Calculated properties

V_O–Cl complex near the a-SiO2/a-InGaZnO4 interface, model 2, 0.5 Å into the a-InGaZnO4 from interface 2 by HISS (remark: one site in one model; includes a wider rearrangement of the stack; not checked against measurements) => chlorine binding energy (positive when bound, relative to the free atom) for a charge-conserving reaction at q = +1 5.10 eV